Computed values

DD-PBE0 on HSE06 geometries run on 2H-aluminum nitride, beryllium–magnesium defect pair (Be_Al–Mg_Al), charge -1, spin 1/2, about Cs symmetry, nucleus: Be with 4 N at 1.79 to 1.85 Å, part of the defect, 1.83 Å from the atom with the most spin finished: isotropic hyperfine coupling constant for ⁹Be = 4.51 MHz, ⁹Be anisotropic hyperfine parameter b (A∥ = a + 2b) = -0.89 MHz, ⁹Be quadrupole coupling constant = 0.45 MHz, net unpaired spin inside the atomic Voronoi polyhedron = -0.005 electrons